First-principles data

Within B3LYP-D3(BJ) saddle energies with OrbMol vibrations in transition-state theory and a hole-coating simulation, bis(dimethylamino)germane at 140 °C is found to have a log10 of the exposure that coats the hole, in Pa·s of 2.46.

Within B3LYP-D3(BJ) saddle energies with OrbMol vibrations in transition-state theory and a hole-coating simulation, SiH2Cl(SMe), 300 °C is found to have a log10 of the exposure that coats the hole, in Pa·s of 3.05.

(dimethylamino)(methyl)silane at 300 °C was studied in B3LYP-D3(BJ) saddle energies with OrbMol vibrations in transition-state theory and a hole-coating simulation, where its log10 of the exposure that coats the hole, in Pa·s equals 4.11.

Within B3LYP-D3(BJ) saddle energies with OrbMol vibrations in transition-state theory and a hole-coating simulation, B(OMe)(NMe2)2, 400 °C is found to have a log10 of the exposure that coats the hole, in Pa·s of 5.10 and a log10 of the slower surface's coated share of -3.50.